Computed values

With HSE12, we obtain for an ultrathin sheet of InGeTe3 (P-31m, #162) (thickness 1 layer) (remark: doubtful) a hole eff. mass (directional harmonic avg.) of 0.275 m₀.
Calculations on Ag3InP2O8 (C2/m, #12) with r2SCAN yield a hole eff. mass (directional harmonic avg.) of 3.352 m₀.
Calculations on an ultrathin sheet of MgV2Cl6 (C2/m, #12) (thickness 1 layer) with HSE12 (remark: not the ground state; doubtful) yield a hole eff. mass (directional harmonic avg.) of 4.608 m₀.
With PBEsol, we obtain for cadmium metastannate (CdSnO3) (P2_1/m, #11) (remark: doubtful) a hole eff. mass (directional harmonic avg.) of 0.713 m₀.